Simulation summary

According to r2SCAN+rVV10//rev-vdW-DF2, the reaction CH3* → CH2* + H* on Rh(111) precovered with 7.9 CH3 per nm² (1.01 nm² cell) (remark: not checked against measurements; the layer rearranges into a higher form than its reference, and a lower one may exist; the search may have missed a lower arrangement of the layer; the slab's lower magnetic state isn't used) has a Δ_rE for separately adsorbed species of 0.13 eV.
At the r2SCAN+rVV10 level, the reaction BuPO3H2 → O2P(OH)Bu* + H* (by O-H scission, opening one of the surface's Si-O bonds; BuPO3H2 = butylphosphonic acid) on amorphous SiO2 with 4.1 OH per nm² (1.45 nm² cell) (remark: not checked against measurements; one patch of a glass that a learned potential made; the slab has a lower form) shows an E(adsorbed products) − E(separated reactants), with the surface annealed of -1.45 eV.
According to optB88-vdW//rev-vdW-DF2, the reaction W(OH)* + H* → W* + H2O* on W(110) (remark: this method puts whole depositions too far uphill) has a Δ_rE for separately adsorbed species of 1.45 eV.
At the r2SCAN+rVV10 level, the reaction AsH2* → AsH* + H* (decomposition of an adsorbed fragment; the group's H moves to a surface Si atom that is two bonds from its site, and its As atom bonds to a surface Si atom that is two bonds from its site) at the two atoms of one dimer (Si-AsH2 and Si-H) on otherwise uncovered silicon (001) surface with 2×1 periodicity (cell cross-section 2.36 nm² parallel to the surface) (remark: not checked against measurements; a bare dimer is flat rather than buckled in some state; its electronic state is in doubt) shows an energy change of the reaction of -0.73 eV.
According to optB88-vdW//rev-vdW-DF2, the reaction step from MoF6* and BH2* to MoF5* and BH2F* on the Mo(110) facet (remark: this method puts whole depositions too far uphill; an adsorbed state has a lower form, perhaps behind a barrier) has a Δ_rE for separately adsorbed species of -1.52 eV.
At the optB88-vdW//rev-vdW-DF2 level, the elementary step CH3C(C)CH3* → CH3C(C)CH2* + H* at the Al/Ni-terminated (110) surface of NiAl (remark: not checked against measurements) shows a Δ_rE for separately adsorbed species of 0.53 eV.
At the RPBE//rev-vdW-DF2 level, *CH3CHCH → *CH2CHCH + *H on t-WSi2(112) (tetragonal phase, Si-terminated) (remark: not checked against measurements) shows a Δ_rE for separately adsorbed species of 0.08 eV.
According to r2SCAN+rVV10//rev-vdW-DF2, the decomposition of surface-bound CH3C(CH)O to surface-bound CH3C(C)O and hydrogen adatom on Ru(10-15) (remark: not checked against measurements) has a Δ_rE for separately adsorbed species of -0.91 eV.
At the optB88-vdW//r2SCAN+rVV10 level, the reaction OH* + aniline → NHPh* + H2O on hydroxylated monoclinic HfO2(-111) slab with a terminal OH density of 2.3 nm⁻² and a bridging OH density of 2.3 nm⁻² (cell footprint 1.31 nm²) (remark: not checked against measurements) shows a reaction energy from the separated reactants to the adsorbed products of -0.90 eV, an overall energy change of reaction from isolated reactants to isolated products of 0.17 eV and a desorption energy E_des of the gas-phase product of 1.07 eV.
According to RPBE//rev-vdW-DF2, the reaction CH3CH2CHCH2* → CH3CH2CHCH* + H* on Si-terminated PtSi(011) (axes b < a < c) (remark: not checked against measurements) has a Δ_rE for separately adsorbed species of 0.03 eV.
According to r2SCAN+rVV10, the ligand transfer F* + AlCl(CH3)2 → Cl* + AlF(CH3)2, which hands Cl to a top Al atom (originally bonded to 3 O and 3 F) on fluorinated α-Al2O3 (0001) surface with an F coverage of 15.3 nm⁻² (simulation cell with a 1.37 nm² cross-section parallel to the surface) (remark: not checked against measurements; a surface atom is also pulled from its site) has a reaction energy with products still adsorbed, relative to the separated reactants of 0.71 eV.
At the rev-vdW-DF2//r2SCAN+rVV10 level, the reaction RuO4 → RuO4* (in which the surface's Si-N bond parts) at a full inhibitor layer of HCOOH (bound by HCOOH + NH2* → CHO2* + NH3; 4.3 per nm²), less one molecule per cell, on amorphous Si3N4 with 4.3 NH2 and 4.3 NH per nm² (1.16 nm² cell) (remark: not checked against measurements; its edge-sharing tetrahedra may be unusually reactive; one patch of a glass that a learned potential made; other bonds change too; the slab has a lower form) shows a reaction energy from the separated reactants to the adsorbed products of 0.63 eV.
At the r2SCAN+rVV10 level, the reaction Si-O + HF → Si-F + H-O of one molecule with one Si-O bond in amorphous phosphosilicate with a 1:8 phosphorus-to-silicon atom ratio (represented by Si32P4O74) (site selected as typical, Si–O distance 1.62 Å, first shell of 4 O for the attacked Si and 2 Si for the leaving O, Si–O–Si = 148°) (remark: this method missed its lab check on reaction energies; the glass is a bond-switching model) shows a reaction energy relative to the gas-phase molecule and the pristine glass (negative = exothermic) of 0.09 eV.
At the r2SCAN+rVV10//rev-vdW-DF2 level, on Co(0001), the step SiHOC(CH3)(CHC(CH3)(O))(a) → acac(a) + SiH(a) (acac: acetylacetonate) (remark: not checked against measurements) shows a Δ_rE for separately adsorbed species of 0.27 eV.
According to optB88-vdW//rev-vdW-DF2, HCl_ads → Cl_ads + H_ads on NiSi(111), Ni/Si-terminated (remark: not checked against measurements) has a Δ_rE for separately adsorbed species of -1.92 eV.
According to r2SCAN on r2SCAN+rVV10 geometries, the reaction Si-C + H2S → Si-SH + H-C of one molecule with one Si-C bond in hydrogenated amorphous silicon carbonitride (SiCN:H) with 39% H (modelled as Si36N22C28H54) (at one 1.84 Å bond picked as typical, with the attacked Si bonded to 2 N and 2 C, and the leaving C to 2 H and 2 Si at angles of 106°, 113° and 114° to the bond) (remark: the same calculation in r2SCAN+rVV10 missed its lab check on reaction energies; the glass is a bond-switching model) has a reaction energy relative to the gas-phase molecule and the pristine glass (negative = exothermic) of 1.05 eV.
According to optB88-vdW//rev-vdW-DF2, the reaction CH3NC* → CH2NC* + H* on Cu(111) (remark: not checked against measurements) has a Δ_rE for separately adsorbed species of 0.85 eV.
According to r2SCAN+rVV10//rev-vdW-DF2, the reaction Al(CH3CH(CH3)O)* → Al* + CH3CH(CH3)O* on Al-terminated γ-TiAl(110) (remark: this method puts whole depositions too far uphill; the slab's lower magnetic state isn't used) has a Δ_rE for separately adsorbed species of 0.52 eV.
According to rev-vdW-DF2, CH3CCCCH2* → CH3CC* + CH2C* on Al/Rh-terminated RhAl(110) (remark: not checked against measurements) has a Δ_rE for separately adsorbed species of 0.27 eV.
At the PBE0-D3(BJ) on r2SCAN+rVV10 geometries level, the reaction Si-C + HBr → Si-Br + H-C of one molecule with one Si-C bond in amorphous SiBCN with 8% H (modelled as Si28B24N54C8H10) (lowest found in a search over such bonds) (remark: the same calculation in r2SCAN+rVV10 missed its lab check on reaction energies; the glass is a bond-switching model; this glass's gap and easiest reactions may be those of defects; the attacked bond doesn't fully break) shows a reaction energy relative to the gas-phase molecule and the pristine glass (negative = exothermic) of -2.86 eV.
At the HSE06-D3(BJ)//r2SCAN+rVV10 level, the reaction CH3* + H* → CH4(g) (recombinative desorption) at two neighbouring top atoms (Si-CH3 and Ge-H) on otherwise hydrogen-terminated Si(111) surface (cell cross-section 1.15 nm² parallel to the surface) (remark: not checked against measurements; a state with two lone dangling bonds may have a lower, spin-polarized form) shows a reaction energy to the separated products of 1.87 eV, an E_rxn, adsorbed final state, no desorption of 1.73 eV and a desorption energy E_des (gaseous product) of 0.13 eV.
At the rev-vdW-DF2 level, the reaction Co(CH3CH(CH2)CH3)Cl* → CoCl* + CH3CH(CH2)CH3* on Al/Co-terminated CoAl(110) (remark: this method puts whole depositions too far uphill; the program warned about an electronic state) shows a Δ_rE for separately adsorbed species of -0.36 eV.
According to rev-vdW-DF2, the reaction (Cp)* → cyclo[CCHCHCHCH]* + H* on Si-terminated MnP-type RhSi(011) (axes b < a < c) (remark: not checked against measurements) has a Δ_rE for separately adsorbed species of 0.29 eV.
At the PBE0-D3(BJ) on r2SCAN+rVV10 geometries level, the reaction Si-O + H2 → Si-H + H-O of one molecule with one Si-O bond in amorphous SiO2 with one OH group to six Si (modelled as Si36O75H6) (at one 1.61 Å bond picked as typical, with the attacked Si bonded to 4 O, and the leaving O to 2 Si at an angle of 157° to the bond) (remark: the same calculation in r2SCAN+rVV10 missed its lab check on reaction energies; the glass is a bond-switching model) shows a reaction energy relative to the gas-phase molecule and the pristine glass (negative = exothermic) of 1.16 eV.